First-principles data

According to r2SCAN, an In atom (bonded to 6 O; 3.42 Å from the defect) at an O vacancy holding two H (charge 0; as two H on metals; the missing O was bonded to 2 In and 1 Zn; nearest metals In at 2.0 Å, In at 2.4 Å, Zn at 3.2 Å, Ga at 3.3 Å and Ga at 3.6 Å) in amorphous InGaZnO4 (remark: not checked against measurements; a learned potential made the glass; with the core hole its sign may differ) has an initial-state In 1s binding-energy shift (relative to its element's mean in the defect-free film) of -0.48 eV and an initial-state In 1s binding-energy shift (relative to the same atom without the defect) of -0.40 eV.